DFT results

Task: estimate the DFT (r2SCAN) result for orthorhombic Sr3Si5 [#63].
Answer: bulk modulus 47 GPa

Q: What does DFT (r2SCAN) give for orthorhombic TaBa2O3N [#63]?
A: The bulk modulus is 117 GPa.